formula & symmetry & functional & remark & heat of formation [eV per atom] \\
\hline
ZrSn$_2$S$_4$Te$_2$ & P$\bar{3}$m1 & MACE-MPA-0 (machine-learned potential) & doubtful: it includes the strain energy of another functional's geometry & -0.63 \\
barium magnesium zinc arsenide Ba$_2$MgZnAs$_4$ & I$\bar{4}$m2 & LAK & doubtful: it includes the strain energy of another functional's geometry & -0.82 \\